DFT results

A film with its surfaces parallel to the (112̄0) planes of HfAgZn (approximately 9 Å thick, with Mg on the outermost Ag sites) was studied in BEEF-vdW, where its work function equals 4.5 eV.

Within DFT (LDA), the (101) surface of La₃Ti₂N₆ (#139) (d_slab = 7.7 Å) is found to have a work function of 4.3 eV.